r2SCAN+U predicts that TiV2O4 (P-1, #2) has a volume of 10.7 Å³/atom.
r2SCANh predicts that CaAg2SiSe4 (I222) has a net magnetic moment of 0.00 μB/atom.
Boltzmann equation in PBEsol gives Sc4Ga2O (I4/mmm) (temperature: 300, grain: 20) a mean width of the phonons, as a share of their frequency, at 300 K by the Boltzmann equation in PBEsol of 1.09 % and a share of the lattice thermal conductivity that is tunnelling between modes at 300 K by the Boltzmann equation in PBEsol of 2.19 %.
phonons at Γ and the response to a field (r2SCAN) gives Cs2SnBr6 (Fm-3m, #225) a static permittivity, as AMSET was given it of 5.9 and a polar phonon's effective energy of 12 meV.
HSE06 with spin-orbit coupling where it matters, over all directions gives K2CuVS4 (Fddd, #70) a mean electron effective mass of 3.14 m_e.
r2SCAN meta-GGA predicts that AgMg2AlTe4 (I-42m, #121) (temperature: 300, carriers: holes, doping: 19) has a mobility of holes at 300 K by AMSET along the second-best axis of 34 cm²/(V s), a share of polar phonons in the pure crystal's scattering of holes at 300 K of 94 %, a rate at which polar phonons scatter holes in the pure crystal at 300 K of 51.5 per ps, a mobility with 10¹⁹ holes per cm³ at 300 K by AMSET of 34 cm²/(V s), a conductivity with 10¹⁹ holes per cm³ at 300 K by AMSET of 54 S/cm and a peak power factor with holes at 300 K by AMSET along the best axis of 15.5 μW/(cm K²).
r2SCAN, of the electrons alone, at long wavelengths gives ScInS3 (I41/amd, #141) a birefringence of 0.018 and a refractive index of 2.517.
G₀W₀@r2SCAN (with r2SCAN's spin-orbit coupling added) predicts that CdZnTeS (R3m, #160) has a computed least direct gap by G0W0 with spin-orbit coupling of 1.57 eV and a computed excess of the least direct gap over the band gap by G0W0 with spin-orbit coupling of 0.00 eV.
r2SCAN meta-GGA gives CaTh4As5 (Immm, #71) a bulk modulus of 91 GPa.
r2SCAN meta-GGA predicts that MgIn5O8 (F-43m) has a bulk modulus of 145 GPa.
the Bethe-Salpeter equation for an X-ray absorption spectrum (on r2SCAN's bands) gives LaTa2SbO9 (Cmcm) (remark: at one of O's 4 sites) a cross-section at the first peak of the O K edge by the Bethe-Salpeter equation of 1.61 Mb.
r2SCAN+rVV10 predicts that Sc5Se6 (C2/m, #12) has a computed band gap of 0.00 eV.
HSE06 hybrid DFT predicts that RbThF5 (Pbcm, #57) has a computed least direct gap of 9.00 eV.
r2SCAN meta-GGA predicts that C14 Laves phase Mg2Cu3Si has a formation energy of -0.24 eV/atom.
Meep, on r2SCAN+rVV10 gives Zr10In3Bi3 (P-62m, #189) (gap: HSE06) a mask's difference in best focus between two pitches of 6.5 nm and a contrast of the mask's dense lines of 94.8 %.
r2SCAN meta-GGA predicts that eta6-Cu5Sn4 has a net magnetic moment of 0.00 μB/atom.
r2SCAN+rVV10 gives AgMg2InSe4 (Cm, #8) a net magnetic moment of 0.00 μB/atom.
Boltzmann equation in the hybrid HSE06 predicts that ordered Cd0.2Zn0.8O (P3m1, #156) has a share of the lattice thermal conductivity that is tunnelling between modes at 300 K by the Boltzmann equation in HSE06 of 2.09 %, a ratio of the best direction's lattice thermal conductivity to the worst's at 300 K by the Boltzmann equation in HSE06 of 2.45, a lattice thermal conductivity in its worst direction at 300 K by the Boltzmann equation in HSE06 of 7.85 W/(m K), a mean width of the phonons, as a share of their frequency, at 300 K by the Boltzmann equation in HSE06 of 1.15 % and a mean lattice thermal conductivity in HSE06 at 300 K of 15.4 W/(m K).
r2SCAN+rVV10 predicts that BaMg2In2 (I4/mmm, #139) has a computed band gap of 0.00 eV.
perturbation theory (r2SCAN) gives Ga4GeAs2Te (I-42m) an electronic permittivity, as AMSET was given it of 12.8.
HSE06, on the structure from r2SCAN+U predicts that LiMo2O4 (Imma, #74) has an electronic permittivity in HSE06 of 6.06.
r2SCAN meta-GGA predicts that L12 PdCu3 (Pm-3m) has a spin polarisation of the current, negative for the minority spin of 0.00 %, a lowest plasma frequency of any direction of 7.23 eV, a highest plasma frequency of any direction of 7.23 eV, a resistivity times mean free path of 8.2 10⁻¹⁶ Ω m², a resistivity times mean free path, along the best axis of 8.2 10⁻¹⁶ Ω m² and a resistivity times mean free path, along the worst axis of 8.2 10⁻¹⁶ Ω m².
derived from AMSET without the carriers' screening of phonons (r2SCAN's bands fitted to HSE06's, with spin-orbit coupling), and from the phonons' Boltzmann equation (r2SCAN+rVV10) predicts that Cu2BeSiTe4 (I-4) (temperature: 600, bands: hse06, carriers: holes, doping: 19) has a peak figure of merit with holes at 600 K for the lattice scaled from 300 K of 0.3.
HSE06 hybrid DFT predicts that HfVF6 (Fm-3m, #225) has a computed least direct gap of 4.01 eV and a computed band gap with spin-orbit coupling of 3.82 eV.